Computed values

| Crystal | Space group | Method | Result |
|---|---|---|---|
| MoO6Tm2 | C2/c | r2SCAN | Mo-site Vzz 9.48 ×10²¹ V/m²; asymmetry parameter η of the Mo EFG tensor 0.89; magnitude of CQ(Mo) 5.04 MHz; highest Mo NQR frequency 1.36 MHz |
| Ca3S8ScY3 | R-3m | r2SCAN | Ca-site Vzz -0.59 ×10²¹ V/m²; asymmetry parameter η of the Ca EFG tensor 0.02; magnitude of CQ(Ca) 0.580 MHz; highest Ca NQR frequency 0.124 MHz; Y-site Vzz -1.43 ×10²¹ V/m²; asymmetry parameter η of the Y EFG tensor 0.59 |
| LaMo6S8 (lanthanum molybdenum sulfide) | R-3 | r2SCAN | La-site Vzz -13.0 ×10²¹ V/m²; asymmetry parameter η of the La EFG tensor 0.00; magnitude of CQ(La) 64.6 MHz; highest La NQR frequency 13.8 MHz; Mo-site Vzz -3.28 ×10²¹ V/m²; asymmetry parameter η of the Mo EFG tensor 0.70 |
| Sn2P3O10 | P21/m | r2SCAN | Sn-site Vzz -15.7 ×10²¹ V/m²; asymmetry parameter η of the Sn EFG tensor 0.43 |
| ClF2HPb | P2_1/m | r2SCAN | Pb-site Vzz 4.77 ×10²¹ V/m²; asymmetry parameter η of the Pb EFG tensor 0.95; H-site Vzz 1.98 ×10²¹ V/m²; asymmetry parameter η of the H EFG tensor 0.00; magnitude of CQ(H) 0.137 MHz; highest H NQR frequency 0.103 MHz |
| AgCl6K4 | P4/mnc | r2SCAN+rVV10 | K-site Vzz -1.43 ×10²¹ V/m²; asymmetry parameter η of the K EFG tensor 0.04; magnitude of CQ(K) 2.09 MHz; highest K NQR frequency 1.04 MHz; Ag-site Vzz 7.37 ×10²¹ V/m²; asymmetry parameter η of the Ag EFG tensor 0.00 |
| Na3Pd3In2 | P-62m | r2SCAN | Na-site Vzz -1.37 ×10²¹ V/m²; asymmetry parameter η of the Na EFG tensor 0.78; magnitude of CQ(Na) 3.44 MHz; highest Na NQR frequency 1.88 MHz; Pd-site Vzz -8.17 ×10²¹ V/m²; asymmetry parameter η of the Pd EFG tensor 0.24 |
| Cs4Rb2BiAs | P-6m2 | r2SCAN+rVV10 | Bi-site Vzz 6.89 ×10²¹ V/m²; asymmetry parameter η of the Bi EFG tensor 0.00; magnitude of CQ(Bi) 70.3 MHz; highest Bi NQR frequency 11.7 MHz; As-site Vzz -1.36 ×10²¹ V/m²; asymmetry parameter η of the As EFG tensor 0.00 |
| Br6CaSrTl2 | R3 | r2SCAN+rVV10 | Sr-site Vzz 1.53 ×10²¹ V/m²; asymmetry parameter η of the Sr EFG tensor 0.00; magnitude of CQ(Sr) 11.3 MHz; highest Sr NQR frequency 1.88 MHz; Ca-site Vzz 0.43 ×10²¹ V/m²; asymmetry parameter η of the Ca EFG tensor 0.00 |
| Ca2InNSn | P4/mmm | r2SCAN | Ca-site Vzz -7.91 ×10²¹ V/m²; asymmetry parameter η of the Ca EFG tensor 0.06; magnitude of CQ(Ca) 7.80 MHz; highest Ca NQR frequency 1.67 MHz; In-site Vzz -9.40 ×10²¹ V/m²; asymmetry parameter η of the In EFG tensor 0.00 |
| Ge2Ru2Tb | I4/mmm | r2SCAN | Ru-site Vzz 4.54 ×10²¹ V/m²; asymmetry parameter η of the Ru EFG tensor 0.00; magnitude of CQ(Ru) 50.5 MHz; highest Ru NQR frequency 15.2 MHz; Ge-site Vzz 6.94 ×10²¹ V/m²; asymmetry parameter η of the Ge EFG tensor 0.00 |
| La2PdZn | P2_1/m | r2SCAN | Pd-site Vzz 9.38 ×10²¹ V/m²; asymmetry parameter η of the Pd EFG tensor 0.90; magnitude of CQ(Pd) 150 MHz; highest Pd NQR frequency 40.2 MHz; Zn-site Vzz 4.24 ×10²¹ V/m²; asymmetry parameter η of the Zn EFG tensor 0.28 |
| As3SZr5 | P6_3/mcm | r2SCAN | As-site Vzz 8.60 ×10²¹ V/m²; asymmetry parameter η of the As EFG tensor 0.32; magnitude of CQ(As) 64.7 MHz; highest As NQR frequency 32.9 MHz; S-site Vzz -2.36 ×10²¹ V/m²; asymmetry parameter η of the S EFG tensor 0.00 |
| NiRu6V5 | Immm | r2SCAN | Ni-site Vzz 1.22 ×10²¹ V/m²; asymmetry parameter η of the Ni EFG tensor 0.79; magnitude of CQ(Ni) 4.78 MHz; highest Ni NQR frequency 2.63 MHz |
| Be2Ta2W | P4/mbm | r2SCAN | Ta-site Vzz -5.60 ×10²¹ V/m²; asymmetry parameter η of the Ta EFG tensor 0.03; magnitude of CQ(Ta) 429 MHz; highest Ta NQR frequency 92.0 MHz; W-site Vzz 19.7 ×10²¹ V/m²; asymmetry parameter η of the W EFG tensor 0.00 |
| Pd2RhSc4 | Cmmm | r2SCAN | Rh-site Vzz 0.37 ×10²¹ V/m²; asymmetry parameter η of the Rh EFG tensor 0.70; Pd-site Vzz 4.48 ×10²¹ V/m²; asymmetry parameter η of the Pd EFG tensor 0.76; magnitude of CQ(Pd) 71.4 MHz; highest Pd NQR frequency 19.7 MHz |
| GaPdSrZn | R3m | r2SCAN | Ga-site Vzz 1.35 ×10²¹ V/m²; asymmetry parameter η of the Ga EFG tensor 0.00; magnitude of CQ(Ga) 5.57 MHz; highest Ga NQR frequency 2.78 MHz |
| BaSm2O4 | Pnma | r2SCAN | Ba-site Vzz -7.30 ×10²¹ V/m²; asymmetry parameter η of the Ba EFG tensor 0.18; magnitude of CQ(Ba) 41.7 MHz; highest Ba NQR frequency 20.9 MHz |
| GeNa4O6Pd | C2 | r2SCAN | Ge-site Vzz 1.82 ×10²¹ V/m²; asymmetry parameter η of the Ge EFG tensor 0.37; magnitude of CQ(Ge) 8.63 MHz; highest Ge NQR frequency 1.42 MHz |
| O6RuScY | P-31c | r2SCAN | Ru-site Vzz 5.44 ×10²¹ V/m²; asymmetry parameter η of the Ru EFG tensor 0.00; magnitude of CQ(Ru) 60.5 MHz; highest Ru NQR frequency 18.1 MHz; O-site Vzz 4.72 ×10²¹ V/m²; asymmetry parameter η of the O EFG tensor 0.46 |
| Cs2CrCl4 (cesium tetrachlorochromate(II)) | I4/mmm | r2SCAN+U+rVV10 | Cs-site Vzz -0.23 ×10²¹ V/m²; asymmetry parameter η of the Cs EFG tensor 0.00; magnitude of CQ(Cs) 0.019 MHz; highest Cs NQR frequency 0.004 MHz; Cr-site Vzz 5.09 ×10²¹ V/m²; asymmetry parameter η of the Cr EFG tensor 0.00 |
| Zn4B6O12S | I-43m | r2SCAN | S-site Vzz 0.00 ×10²¹ V/m² |
| Y2Bi | P4/nmm | r2SCAN+rVV10 | Bi-site Vzz 0.28 ×10²¹ V/m²; asymmetry parameter η of the Bi EFG tensor 0.00; magnitude of CQ(Bi) 2.82 MHz; highest Bi NQR frequency 0.471 MHz |
| In3NiPt2Y3 | P-62m | r2SCAN | In-site Vzz -2.40 ×10²¹ V/m²; asymmetry parameter η of the In EFG tensor 0.60; magnitude of CQ(In) 44.9 MHz; highest In NQR frequency 7.26 MHz |